DFT results

Crystal; Space group; System; Method; Remark; Result
monoclinic ordered Zr0.5Ti0.5Te2; P2/m, no. 10; -; DFT-LDA; -; electronic DOS in a window of about ±0.4 eV centered on the Fermi energy 0.477 states/eV per atom
V5Mo2; C2/m; (100) surface, 13.4 Å film; DFT (r2SCAN); -; "mean distance to the closest neighbouring atom 2.519 Å; film thickness t from the outermost nuclear positions 12.35 Å; minimum nearest-neighbour distance 2.361 Å"
tetragonal Rh2ScZr; P4/mmm, no. 123; titanium-for-scandium substitution, 1 in 8; r2SCAN+SOC; doubtful: it includes the strain energy of another functional's geometry; substitution energy E_sub 0.81 eV
tetragonal Nb7Ru; I4/mmm, no. 139; -; DFT (r2SCAN); -; electronic DOS in a window of about ±0.2 eV centered on the Fermi energy 0.799 states/eV per atom
monoclinic Cl2HfTe2; C2/m, no. 12; (110)-oriented surface, 10.7 Å film; hybrid DFT (HSE06); -; computed energy band gap 0.00 eV
1T-HfS2; P-3m1; sheet, 3 layers; rev-vdW-DF2; -; cleaving energy 0.34 J/m2
trigonal MgPbSe3Sn; P3m1, no. 156; (11-20)-oriented surface, 6.2 Å film; WC; -; CBM depth below vacuum 4.14 eV
La5Pb3S; P63/mcm; neutral N interstitial, 36-atom cell, from the pure elements; DFT (r2SCAN); -; formation energy E_f -1.24 eV